compound, theory, I-Si bond length within the adsorbate [Å], Si-H bond length within the adsorbate [Å]
SiH2I2 surface species on a CoSi2(111) slab with silicon termination, rev-vdW-DF2, 2.46, 1.49